Task: estimate the PBEsol result for Au self-diffusion along the Σ5 (001) twist grain boundary in fcc Au (remark: the same calculation in r2SCAN missed its lab check).
Answer: migration barrier of the Au vacancy (along [310]) 0.08 eV and migration barrier of the Au vacancy (along [-130]) 0.04 eV